{"formula": "iridium sulfide Ir2S3", "sg": "Pbcn", "case": "(100)-oriented surface", "xc": "r2SCAN+rVV10", "ionization energy [eV]": 5.25}
{"formula": "Sr-Ag-Cd compound Sr3Ag6Cd5", "sg": "Immm", "case": "(010)-oriented surface", "xc": "DFT (r2SCAN)", "surface energy [J/m2]": 0.72}
{"formula": "zinc beryllium sulfide ZnBeS2", "sg": "R3m", "case": "(11-20)-oriented surface", "xc": "DFT (r2SCAN)", "ionization energy [eV]": 6.35}
{"formula": "Ge3N4", "sg": "P31c", "xc": "Boltzmann equation in r2SCAN", "share of the lattice thermal conductivity that is tunnelling between modes at 300 K by the Boltzmann equation in r2SCAN [%]": 1.00, "ratio of the best direction's lattice thermal conductivity to the worst's at 300 K by the Boltzmann equation in r2SCAN": 1.53, "lattice thermal conductivity in r2SCAN at 300 K in the worst direction [W/(m K)]": 38.68, "mean width of the phonons, as a share of their frequency, at 300 K by the Boltzmann equation in r2SCAN [%]": 0.20, "mean lattice thermal conductivity at 300 K by the Boltzmann equation in r2SCAN [W/(m K)]": 45.50}